Formula  Symmetry  System  expt.  Theory  Remark  Result
LiFeO2  I41/amd  parallel magnetic moments  LiFeO2 (tetragonal, I41/amd): ordered moment = 4.5 μB (for Fe, 77 K)  DFT-PBEsol  -  density of electronic states g(E) within roughly 0.4 eV on either side of the Fermi level 0.691 states/eV per atom; spin polarisation in the vicinity of the Fermi level -52.80 %; largest local magnetic moment (spin contribution) 2.482 μ_B
Mn3Si2Te6  P-31c  under an applied pressure of 6 GPa  -  DFT-PBEsol  not the ground state  volume per atom 21.3 A^3/atom
AgFe2SbTe4  I-42m  -  -  DFT-PBEsol  not the ground state  lowest optical phonon frequency at Γ (imaginary shown as negative) 40.45 cm^-1
HfTi5C4  P3m1  at 12 GPa  -  DFT-r2SCAN  -  lattice constant a 3.037 Å; length of lattice vector c 14.89 Å; theoretical density 6.504 g/cm^3; mean nearest-neighbour distance 2.086 Å; minimum first-shell coordination distance d_min of Ti 2.041 Å; longest Ti–neighbour distance in the first coordination sphere 2.176 Å
La12PdAuIn4  P-62m  -1.5% (0001) biaxial strain  -  PET-OMat-S (machine-learned potential)  -  strain-induced change in total energy 0.746 meV atom⁻¹; average in-plane stress (tensile positive) -0.265 GPa
MnNiGa2  P4/mmm  fixed MnPdGa2 cell  -  DFT-PBEsol  -  orbital moment m_orb of the most strongly magnetic element 0.019 μ_B
K3TaSeTe3  R3m  -  -  MVS  -  electron effective mass 1.03 mₑ
Mg2CdSn3O6  Cm  [100], [010] shear strain component = +2.25%  -  MACE-MPA-0+D3(BJ) (machine-learned potential)  -  strain-induced change in total energy 0.249 meV atom⁻¹; σ_shear 0.201 GPa
Ag5Sn  Amm2  -  -  PET-MAD-S 1.6 (machine-learned potential)  without LO-TO splitting  top zone-centre optical mode 156 cm^-1
Ni7Ag2  P-62m  fixed Ni7Cu2 cell  -  DFT-PBEsol  -  mean nearest-neighbour distance 2.337 Å; average nearest-neighbor distance at the 11-coordinate Ag site 2.478 Å
Cu2NiSnO4  P2/m  parallel magnetic moments  -  DFT-HSE06  -  calculated E_gap 1.93 eV
VSn2TaTe7Se  Pm  under an applied pressure of 8 GPa  -  rev-vdW-DF2  -  density of electronic states g(E) within roughly 0.4 eV on either side of the Fermi level 0.485 states/eV per atom